Calculated properties

With HSE06 ΔSCF on HSE06+D3(BJ) geometries, we obtain for an S atom (bonded to 1 O at 1.51 Å and 3 Mo at 2.36 to 2.40 Å; 1.5 Å from the defect's centre; 1.4 Å into the monolayer MoS2 from the interface) at an O dangling bond (backed by two Al) (charge +1; 0.1 Å into the amorphous Al2O3 from the interface) in a stack of a-Al<sub>2</sub>O<sub>3</sub>/1L-MoS<sub>2</sub> heterostructure (remark: atoms' shifts narrowly missed their lab check; one small model of the interface; includes a wider rearrangement of the stack; atoms move off their sites; the defect has rebonded away from its first site) a core-level S 2p binding-energy shift (relative to the same atom without the defect) of 2.86 eV.